Relaxed structures from a DFT study of N on O's site near the interface of amorphous HfO2 on amorphous InGaZn4O7

They can include metastable forms and reference structures, such as a clean host or a free molecule. Learned potentials proposed many of the starting structures, and made any amorphous part.

A periodic cell (Ga22Hf80In22NO313Zn88, charge +1), relaxed in HSE06:
526
Lattice="11 11 0 -11 11 0 0 0 26.5684" pbc="T T T"
O -6.57 8.612 0.09
O 4.45 8.589 0.062
O -0.077 17.967 0.447
O 2.988 6.477 0.595
O -0.025 7.132 0.567
O 3.007 17.449 0.612
In 1.518 2.65 0.839
O -4.199 8.955 0.91
O 6.841 8.993 0.873
O -1.281 9.492 0.905
In 1.491 13.476 0.851
Zn 0.148 10.79 1.043
Zn -3.627 7.087 1.121
Zn -3.626 18.121 1.065
O -8.995 10.058 1.192
N -1.055 20.641 1.246
O -4.818 5.547 1.315
Zn 2.889 8.386 1.316
O -4.807 16.558 1.271
Zn -8.055 8.375 1.413
O 1.897 9.986 1.358
Zn -5.058 12.812 1.401
Zn 5.912 12.787 1.423
O 1.353 4.579 1.458
Zn -10.734 10.995 1.493
O -5.754 10.98 1.513
O 5.158 10.971 1.486
O 1.343 15.441 1.471
In -3.009 10.509 1.585
In 8.056 10.553 1.584
Zn 4.439 6.031 1.916
O -0.132 12.576 2.021
Zn 4.434 17.012 1.972
O -0.076 1.814 2.13
Zn -7.585 11.154 2.116
Zn -0.807 18.854 2.115
Zn -0.814 7.921 2.21
Zn 3.329 11.053 2.164
O -3.175 12.441 2.281
O 7.805 12.486 2.311
Zn 5.6 9.189 2.447
Zn -5.424 9.135 2.507
O 2.622 12.848 2.49
O -8.348 12.916 2.452
O -5.602 14.264 2.536
O 5.363 14.25 2.551
O -2.127 4.173 2.709
Zn -4.106 4.369 2.72
O -2.097 15.122 2.694
Zn -4.075 15.394 2.687
Ga -1.725 2.419 2.828
O -2.563 7.266 2.804
O 4.272 7.862 2.771
Ga -1.69 13.363 2.766
O -2.56 18.219 2.764
O -6.772 7.827 2.855
Zn 1.508 5.24 3.228
Zn 1.465 16.194 3.207
O 3.497 5.497 3.609
O -3.943 9.963 3.582
O 7.06 9.973 3.571
O 3.446 16.448 3.611
O 0.116 17.557 3.62
O 0.119 6.522 3.685
Zn 0.985 12.857 3.728
In 3.726 14.222 3.728
In -7.232 14.264 3.729
Zn 1.007 1.958 3.79
O -0.706 9.181 3.939
O -7.029 10.604 3.975
O 3.985 10.583 4.013
O -0.773 20.217 4.049
In -1.96 16.708 4.127
In -1.978 5.728 4.151
Zn 8.234 8.658 4.376
Zn -5.225 11.238 4.386
Zn 5.785 11.226 4.404
O 1.722 14.553 4.425
O 1.778 3.608 4.455
Ga 3.734 7.18 4.465
Zn -2.765 8.696 4.454
O -1.032 12.885 4.503
O -1.078 1.915 4.557
O -3.939 4.899 4.633
O 2.226 8.356 4.61
O -3.923 15.893 4.612
Ga 3.602 18.072 4.601
O 2.174 19.388 4.567
Zn -0.848 10.949 4.74
Ga 0.432 7.955 4.802
Zn 10.099 10.992 4.783
Ga 0.386 18.977 4.789
O -5.975 13.105 5.025
O 5.004 13.097 5.037
O 1.284 11.319 5.112
O -9.703 11.368 5.092
Ga -8.266 10.067 5.16
Ga 2.749 10.054 5.197
Zn -4.623 14.388 5.515
Zn 6.338 14.393 5.516
O -2.742 7.209 5.689
O -5.962 7.428 5.686
O 5.077 7.446 5.664
O -2.721 18.196 5.664
O -0.947 15.974 5.848
O -0.989 4.971 5.88
Zn 1.053 15.693 5.917
Zn 1.005 4.691 5.958
Zn -1.464 3.083 6.148
Zn -4.499 6.174 6.089
O -2.11 10.431 6.113
Zn -1.429 14.074 6.096
Zn -4.48 17.167 6.079
O 8.899 10.486 6.199
O 2.379 17.107 6.264
O 2.268 6.047 6.444
O -4.996 10.88 6.374
O 6.011 10.888 6.393
O 0.052 7.949 6.587
O 0.089 18.924 6.6
Ga 1.199 1.361 6.676
Ga 1.184 12.359 6.667
O -3.225 13.439 6.738
Zn -5.65 9.012 6.758
Zn 5.365 9.017 6.776
Zn -6.326 12.346 6.769
Zn 4.658 12.326 6.774
O 7.739 13.465 6.784
O 0.443 2.988 6.948
O -7.709 9.546 6.872
O 3.342 9.574 6.897
Ga -3.321 11.529 6.945
O 0.46 14.005 6.925
O -5.64 15.545 6.903
O 5.352 15.547 6.907
Ga 7.662 11.556 6.989
In -1.553 6.579 7.338
In -1.543 17.577 7.326
Zn -0.831 9.578 7.37
O -8.133 12.164 7.429
O 2.844 12.166 7.431
Zn -0.825 20.569 7.374
Zn 3.689 5.292 7.513
Zn 3.696 16.315 7.497
Zn 1.97 18.654 7.571
O 0.19 0.257 7.743
Zn 1.912 7.577 7.654
O 0.112 11.298 7.722
O -3.371 5.543 8.009
O -3.367 16.545 8.001
O -4.667 8.361 8.362
O 6.341 8.363 8.376
In -4.424 14.69 8.445
In 6.575 14.68 8.435
Ga -8.341 10.471 8.476
Ga 2.667 10.46 8.48
O -5.748 13.047 8.508
O 5.239 13.042 8.507
Zn 0.655 3.907 8.744
O -0.328 5.586 8.748
Zn 0.634 14.895 8.727
O -0.327 16.581 8.736
O -1.616 8.404 8.759
O 1.465 9.082 8.848
O -3.308 11.272 8.752
O 7.684 11.291 8.79
O -1.61 19.396 8.761
O 3.507 6.896 8.907
O 2.6 15.16 8.898
O 3.49 17.899 8.86
O 1.5 20.07 8.878
O 2.616 4.142 8.954
Zn -7.67 13.354 9.236
Zn 3.315 13.366 9.209
Ga 0.264 0.923 9.467
Zn -6.375 8.366 9.463
Zn 4.632 8.366 9.491
Ga 0.246 11.922 9.457
In -4.264 6.469 9.623
O -6.802 10.262 9.597
O 4.19 10.26 9.619
Zn -5.259 11.549 9.615
Zn 5.726 11.56 9.64
In -4.259 17.481 9.622
O -0.289 2.594 9.828
In -3.305 9.355 9.802
In 7.702 9.363 9.815
O 2.042 11.765 9.843
O -0.307 13.593 9.821
O -8.938 11.773 9.857
O 5.344 15.915 10.037
O -5.627 15.905 10.056
In -0.074 8.95 10.296
In -0.06 19.936 10.288
O -0.889 10.877 10.393
O 10.135 10.867 10.394
Zn -2.745 12.36 10.434
O -3.629 14.128 10.412
O 7.361 14.146 10.416
In 3.326 5.505 10.485
Ga -0.737 5.933 10.478
Zn 8.236 12.375 10.457
In 3.297 16.515 10.451
Ga -0.727 16.929 10.468
O -2.581 6.131 10.898
O -4.948 7.993 10.86
O 6.066 8.003 10.877
O -2.571 17.127 10.886
O 4.071 13.098 11.035
O 0.504 7.141 11.076
O -4.101 10.99 11.097
O 6.896 10.991 11.109
O -6.912 13.083 11.066
O 0.514 18.13 11.086
Zn -5.422 14.348 11.384
Zn 5.562 14.363 11.359
O -2.09 8.874 11.494
In -7.663 10.979 11.541
In 3.318 10.987 11.538
O -2.068 19.876 11.495
Zn -2.584 4.284 11.65
Zn -2.576 15.276 11.637
O -0.582 4.564 11.723
O -0.581 15.562 11.717
Zn -0.228 2.636 11.784
Zn -0.238 13.634 11.779
O 1.584 9.813 11.94
O -9.394 9.815 11.957
O 2.306 4.603 12.107
O 3.704 6.923 12.08
O 2.293 15.606 12.068
O 3.705 17.906 12.085
Zn 2.047 7.961 12.159
Zn -1.599 10.623 12.244
Zn 9.435 10.627 12.239
Zn 2.052 18.964 12.182
O -1.925 12.605 12.295
O 9.085 12.609 12.292
Zn -8.246 13.667 12.419
Zn 2.749 13.682 12.4
Zn -2.698 18.393 12.546
Zn -2.725 7.401 12.564
Ga -5.835 7.949 12.563
Ga 5.158 7.956 12.583
O -6.299 9.727 12.594
O 4.699 9.745 12.601
Zn -4.647 10.784 12.946
Zn 6.367 10.783 12.948
O 1.018 1.836 13
O 1.022 12.839 12.974
Zn 0.569 5.445 13.075
Zn 0.544 16.466 13.079
O -5.862 15.013 13.187
O 5.144 15.017 13.163
O -4.485 7.04 13.448
O 6.542 7.031 13.42
O 3.718 11.957 13.444
O -7.282 11.929 13.481
O -2.827 4.113 13.573
O -2.823 15.101 13.564
Zn 3.487 16.137 13.587
Zn 3.478 5.095 13.663
Zn -9.941 10.867 13.705
Zn 1.023 10.866 13.693
O 1.379 7.126 13.771
O -4.477 12.618 13.793
O 6.548 12.62 13.776
O 1.389 18.132 13.792
O -1.475 6.679 13.896
O -0.823 9.98 13.884
Ga -2.75 13.271 13.855
Ga 8.271 13.282 13.859
O -1.445 17.654 13.879
O -0.791 20.986 13.884
Zn -4.524 5.091 13.999
Zn -4.513 16.09 13.971
Zn -0.266 8.132 14.317
O -3.876 9.604 14.313
O 7.165 9.587 14.282
Zn -0.262 19.128 14.331
O 2.95 3.194 14.418
O 2.958 14.213 14.412
O -0.071 4.285 14.649
Zn -6.935 10.263 14.636
Zn 4.067 10.27 14.6
O -0.073 15.261 14.64
O 4.51 8.195 14.719
Hf -6.203 13.225 14.708
Hf 4.813 13.239 14.656
O -6.508 8.234 14.779
O -8.833 9.737 14.932
O 2.181 9.741 14.892
Hf 1.125 2.701 14.997
Hf 1.137 13.689 14.976
O -1.742 12.514 15.186
O 9.313 12.542 15.177
Hf -1.73 5.272 15.348
Hf -1.727 16.251 15.342
Hf 2.567 7.722 15.402
Hf -2.296 10.336 15.385
Hf 8.74 10.33 15.366
O 3.118 16.765 15.405
O 3.076 5.762 15.473
Hf 6.513 7.843 15.508
Hf 2.565 18.716 15.451
O -3.75 5.91 15.633
Hf -4.539 7.852 15.576
O 0.946 11.863 15.602
O -3.734 16.891 15.609
O -10.024 11.886 15.663
O 4.769 11.691 16
O 5.129 14.772 16.012
O 0.633 7.972 16.143
O -2.567 8.362 16.134
O -6.24 11.69 16.056
O -5.912 14.771 16.059
O -2.52 19.337 16.083
O -2.805 3.778 16.24
O -2.816 14.763 16.242
O 0.626 18.952 16.16
O 7.53 11.478 16.518
O -0.776 10.01 16.622
O -3.488 11.448 16.596
O -0.774 21.002 16.631
O 1.835 3.31 16.822
O 1.832 14.293 16.805
Hf -9.713 10.28 16.886
Hf 1.287 10.262 16.851
O -5.641 6.566 17.048
O 5.386 6.553 17.007
O 5.882 9.098 16.988
Hf 3.401 15.594 17.046
O -1.179 6.038 17.131
O -5.166 9.084 17.093
O -1.195 17.015 17.134
Hf 3.377 4.641 17.154
O 2.894 8.741 17.182
O -8.147 8.755 17.237
Hf -2.282 13.06 17.22
Hf 8.728 13.078 17.208
Hf -4.407 4.723 17.381
Hf -0.933 8.05 17.436
Hf -4.412 15.704 17.366
Hf -0.92 19.025 17.453
Hf 5.849 11.063 17.639
Hf -5.187 11.043 17.717
O -0.749 14.489 18.03
O -0.75 3.516 18.056
O 1.928 11.672 18.075
Hf 4.484 7.918 18.159
O -9.074 11.644 18.183
O 2.947 17.166 18.232
O -0.847 1.044 18.275
Hf -6.592 7.895 18.257
O -0.88 12.021 18.316
O -3.763 13.835 18.338
O 7.229 13.849 18.312
O 3.002 6.221 18.384
Hf 0.901 2.297 18.504
Hf 0.903 13.278 18.504
O 4.87 15.238 18.471
O -6.108 15.26 18.51
O 0.322 9.363 18.63
O 0.281 20.409 18.65
O -3.31 5.805 18.753
O -3.329 16.804 18.758
O -2.234 8.639 18.931
O 4.73 9.866 18.94
O -2.281 19.652 18.88
O -6.392 9.881 19.021
O 7.506 11.274 18.971
O -3.544 11.221 19.057
O 2.328 3.784 19.208
Hf -1.435 5.093 19.188
O 5.089 12.463 19.188
O 2.311 14.749 19.218
Hf -1.456 16.055 19.164
O -5.908 12.457 19.258
O 0.355 17.871 19.308
O 0.33 6.821 19.371
Hf 9.379 10.591 19.522
Hf -1.652 10.576 19.572
O -5.336 7.409 19.837
O 5.617 7.418 19.823
Hf 1.884 16.656 20.005
Hf 1.848 5.63 20.128
Hf -6.799 14.206 20.079
Hf 4.183 14.194 20.056
Hf -3.339 18.645 20.248
Hf -3.327 7.644 20.288
Hf -3.81 12.943 20.327
Hf 7.199 12.956 20.275
Hf 1.127 19.744 20.315
O -2.375 3.613 20.355
Hf 1.051 8.713 20.357
O -2.336 14.594 20.363
O 2.879 18.574 20.419
O 0.577 2.046 20.509
Hf 4.35 10.942 20.533
O 0.63 12.941 20.51
O 2.398 10.245 20.578
O 2.719 7.504 20.736
Hf -6.655 10.934 20.652
O -0.03 15.645 20.672
O -0.079 4.656 20.758
O 8.972 12.086 20.828
O -2.002 6.369 20.93
O -2.035 12.073 20.859
O -1.966 17.404 20.889
O -0.06 21.377 21.014
O -8.588 10.201 21.083
O -0.13 10.278 21.051
O -5.095 14.396 21.099
O 5.893 14.378 21.09
O 3.59 15.977 21.142
O 8.392 9.492 21.23
O 3.324 12.623 21.164
O -7.673 12.661 21.186
O 3.523 4.864 21.27
O -2.653 9.472 21.305
O 6.157 11.498 21.4
O -4.852 11.49 21.473
Hf -0.985 13.668 21.544
Hf -1.059 2.736 21.59
Hf -6.288 7.346 21.662
Hf 4.699 7.378 21.67
Hf 1.585 11.659 21.835
O -6.191 9.384 21.895
O 4.718 9.435 21.885
Hf -9.454 11.886 21.885
O 0.136 19.024 21.957
O -0.015 7.919 22.075
O 6.732 7.998 22.122
O -4.252 7.881 22.17
O 1.463 16.944 22.238
O 1.404 5.823 22.37
Hf -0.713 16.808 22.364
Hf -0.78 5.873 22.473
O 5.794 5.883 22.591
O -5.344 5.832 22.684
Hf 9.843 9.915 22.706
Hf -4.336 9.961 22.694
Hf 6.579 10.044 22.713
O -3.163 13.507 22.652
O 7.877 13.524 22.661
O -0.256 1.133 22.946
O 1.715 2.942 22.922
Hf -1.071 9.824 22.876
O -0.151 12.121 22.926
Hf 6.535 15.039 22.947
O 1.585 9.694 23.041
O 1.762 14.245 22.965
Hf -4.466 15.044 22.959
O -0.682 14.904 23.136
Hf 2.99 15.654 23.088
O -0.679 3.921 23.229
Hf 2.856 4.472 23.168
O 3.542 18.436 23.336
O -2.734 5.462 23.406
O 3.622 7.342 23.376
Hf 1.589 7.653 23.442
O -2.691 16.463 23.397
Hf 1.497 18.651 23.518
O -2.681 10.855 23.556
O 8.284 10.869 23.566
O -6.388 14.428 23.607
O 4.628 14.43 23.605
O -2.092 19.265 23.692
O -2.127 8.233 23.795
O 2.336 11.968 23.796
O -8.805 11.596 23.887
Hf -3.867 18.055 24.015
Hf -3.861 7.041 24.122
O 0.37 20.443 24.067
O 5.753 11.567 24.208
O -5.263 11.556 24.254
O -0.02 17.577 24.332
O -0.003 6.706 24.509
O -4.882 8.866 24.496
O 6.121 8.878 24.477
Hf 0.564 13.431 24.474
Hf 0.467 2.35 24.557
Hf -3.224 12.482 24.625
Hf 7.729 12.492 24.659
O 2.502 5.638 24.811
O -0.232 9.687 24.792
Zn -1.839 15.12 24.838
O 2.475 16.714 24.771
Zn -1.849 4.122 24.899
Hf -6.928 12.806 24.851
Hf 4.049 12.866 24.852
O -3.809 14.55 24.944
O 7.185 14.566 24.946
Hf 1.847 10.392 25.034
O -1.442 13.093 25.064
O -1.488 2.087 25.155
O 5.651 6.088 25.188
O -5.379 6.102 25.262
O 2.143 8.357 25.28
O 2.151 19.35 25.34
Hf 3.964 7.126 25.421
Hf -7.055 7.165 25.431
O 2.406 2.865 25.477
Hf -9.218 10.371 25.516
Hf -1.105 18.923 25.461
O 2.419 13.912 25.603
Hf -1.129 8.093 25.668
O 3.696 10.995 25.716
O 0.019 15.075 25.697
O 0.04 4.081 25.754
O -7.298 11.035 25.842
O -2.775 6.965 25.921
O -2.778 17.969 25.851
Hf 5.604 10.171 26.045
O 0.831 11.885 26.046
Hf -5.382 10.172 26.052
O 0.774 0.996 26.224
Zn -5.062 15.384 26.235
O -3.668 11.373 26.301
O 7.287 11.413 26.33
O -5.898 13.58 26.334
O 5.132 13.577 26.347
Zn 5.921 15.383 26.27
Hf 1.11 5.69 26.352
Hf 1.162 16.56 26.395
O -0.738 20.668 26.378
